{"formula": "orthorhombic BaIn(010) surface", "sg": "Cmcm", "case": "6.2-Å-thick slab", "xc": "DFT-r2SCAN", "work function [eV]": 2.0}